compound & symmetry & case & theory & remark & result \\
\hline
Y₄AsTe₃ & I4/mmm & - & r2SCAN & - & lattice constant a 6.073 Å; lattice constant c 12.27 Å; density 5.972 g/cm³; mean distance to the nearest neighbour 2.946 Å; shortest distance between two atoms 2.788 Å \\
InAl6P4As3 & R3m & neutral P vacancy (site 1 of 4), 42-atom cell & HSE06 & doubtful & net spin moment of the cell 0.500 μB; largest spin moment on one atom 0.042 μB \\
Ba₄Zr₃O₁₀ & I4/mmm & Cs_Ba center (9-fold site), 1 in every 8 substituted & r2SCAN & - & net spin moment of the cell 1 μB; largest spin moment on one atom 0.363 μB \\
Hf₄Ru₃Ir & - & (100) film, around 11 Å thick, {110} surface in the parent cubic setting & PBEsol & - & lattice constant a 4.559 Å; lattice constant b 12.81 Å; mean distance to the nearest neighbour 2.717 Å; height between the outermost atoms 9.211 Å \\
h-yttrium indium oxide & - & Pt_In center, 1 in every 6 substituted & HSE06 & - & lattice constant a 6.345 Å; lattice constant c 12.08 Å; mean distance from the doped site to its 5 nearest neighbours 2.149 Å; change in volume per atom 0.077 % \\
CaSc₂In₉ & P4/mmm & neutral Vac_In center (site 2 of 4), 24 atoms per supercell & r2SCAN & - & mean outward shift of the defect site's first shell of neighbours -0.049 Å; largest shift of a host atom 0.209 Å \\
In₄BiSb₃S₈ & R-3m & - & r2SCAN & - & formation energy -0.46 eV/atom \\
SrOsO₃ & C2/m & - & PBEsol & - & bulk modulus 93 GPa \\
CuAlSe2 & P42/m & (101) surface, 8.3 Å film & HSE12 & - & electron affinity 3.35 eV \\
YPt₃As & I4mm & - & PBEsol & - & density of states within about 0.2 eV of the Fermi level 0.406 states/eV per atom; shear modulus (Hill average) 53.75 GPa; Young's modulus (Hill average) 146.2 GPa; elastic constant C11 211.3 GPa; elastic constant C12 157.6 GPa; elastic constant C13 133.0 GPa \\
AgCuIn4 & Cccm & neutral Ag-on-Cu antisite, 36-atom cell, from the pure elements & r2SCAN+SOC & doubtful: it includes the strain energy of another functional's geometry & formation energy -0.09 eV \\
MgPtNiAl & F-43m & (110) surface, 17.0 Å film & HSE03 & doubtful: it includes the strain energy of another functional's geometry & surface energy 1.29 J/m2 \\